DFT results

Crystal, Space group, System, Functional, Remark, Result
PbGaAlS4, P4/nbm, -, LDA, -, "calculated direct gap Eg,dir 1.933 eV"
VTe2, P-3m1, strained +2.4% in shear between [1-100] and [0001], r²SCAN+D3(BJ), "doubtful: the cells may be in different spin or electronic states, so their differences needn't come from the stated change", magnetic moment per atom 0.43 μB per atom
Lu2Si2O7, C2/m, -, r²SCAN+D3(BJ)-ATM, -, εs 8.4
GaB3Sb2As2, Cm, [010] axis strained uniaxially by +2%, PET-OMAD-S (machine-learned potential), without LO-TO splitting, highest phonon wavenumber at q = 0 (without LO–TO splitting) 626 cm⁻¹
CdHg3Zn2S6, P3m1, -, r²SCAN, -, effective mass of electrons 0.09 mₑ
TiMo2Ru, F-43m, under 9 GPa pressure, HSE06, doubtful, N(E) within ~0.2 eV of EF 0.281 states/eV per atom
Ti3ZnAl2, Cmmm, -, TM, -, enthalpy of formation -0.35 eV/atom
NbMoCr2C2, P4mm, -, SevenNet-0 (machine-learned potential), -, volume 11.1 Å^3/atom
Ni2CuAl, P4/mmm, -, HSE03, -, volume 11.3 Å^3/atom
CdZn3S2Se2, R3m, on the lattice of MgZn3S2Se2, DD-r²SCANH, -, "calculated direct gap Eg,dir 2.389 eV"
SrCo2Pb2, I4/mmm, -, MS2, -, N(E) within ~0.2 eV of EF 0.377 states/eV per atom
Mg2Sc2N2SO, I4/mmm, -, r²SCAN+D3(BJ)-ATM, doubtful: the cell and its end members may not have kept one structure, alloy formation enthalpy from the P4/mmm parent compounds MgScNO and MgScNS 52.60 meV per atom
AgBGeO4, I-4, -, HSE06+BSE, -, exciton binding energy (lowest direct state) 0.773 eV; n(589 nm) with excitonic effects 1.828
TiPt2, I4/mmm, -, r²SCAN, -, enthalpy of formation -0.91 eV/atom
Ca4PbO5, I4/m, -, r²SCAN, doubtful, orientationally averaged effective hole mass (harmonic average) 0.488 mₑ
NbSnS2Se2, P-6m2, under 1.5 GPa pressure, TPSS, -, N(E) within ~0.2 eV of EF 0.562 states/eV per atom
Zn4SSeTe2, Cm, -, SevenNet-0 (machine-learned potential), -, softest optical mode frequency at q = 0 (negative if unstable) 39.99 cm⁻¹
CuCd2GaS4, I-4, -, HSE06, -, calculated band gap 1.83 eV
Fr2MoAuI6, Fm-3m, -, r²SCAN, without LO-TO splitting, highest phonon wavenumber at q = 0 (without LO–TO splitting) 158 cm⁻¹
MnOsAl, P4/nmm, +1% uniaxial strain along [100], HLE17, -, N(E) within ~0.2 eV of EF 0.994 states/eV per atom
B4Al3NP6, R3m, -, PBEsol, without LO-TO splitting, highest phonon wavenumber at q = 0 (without LO–TO splitting) 868 cm⁻¹
Mg2C, Fm-3m, -, PBEsol, -, softest optical mode frequency at q = 0 (negative if unstable) 375.8 cm⁻¹; average high-frequency dielectric constant 8.800; direction-averaged n(0) 2.966; birefringence (ne − no) 0.000
In5P2N2Sb, Cm, -, mTASK, -, N(E) within ~0.4 eV of EF 0.073 states/eV per atom
Lu2HfO5, Cmcm, -, PBEsol, -, enthalpy of formation -3.58 eV/atom
Cs2MoF5, P4/mmm, -, HSE06, not the ground state, lattice constant a 6.755 angstrom; lattice parameter c 4.167 angstrom; mass per unit volume 3.989 g/cc; mean distance to the closest neighbouring atom 2.329 angstrom; d_min(F–first shell) 2.034 angstrom; largest F–ligand distance in the first coordination shell 2.083 angstrom
LaO2, Fm-3m, -, PET-OMat-S (machine-learned potential), -, volume 16.0 Å^3/atom
TeS2, P-3m1, biaxially strained by +3% in the (0001) plane, r²SCAN+D3(BJ), -, lattice strain Δd/d0 of the (0001) planes -2.761 %
HgMg4S5, I-4m2, -, AM05, -, volume 23.3 Å^3/atom
AlBNP, P3m1, under 20 GPa pressure, PBEsol on HSE06 bands+SOC, -, electron mobility averaged over all directions at 300 K 406.8 cm²/Vs; mobility of electrons within the basal plane at T = 300 K 357.8 cm²/Vs; electron mobility μe in the c direction at 300 K 504.7 cm²/Vs; isotropically averaged hole mobility (T = 300 K) 212.8 cm²/Vs; hole mobility in the ab plane at 300 K 289.4 cm²/Vs; c-axis hole mobility at 300 K 59.55 cm²/Vs
PdPtAuCu2, Cm, -, PBEsol, -, volume 14.0 Å^3/atom
HfAgSn2, P4/mmm, -, PBEsol, -, volume 20.7 Å^3/atom
In4AlN2Sb3, R3m, -, r²SCAN, doubtful, N(E) within ~0.2 eV of EF 0.172 states/eV per atom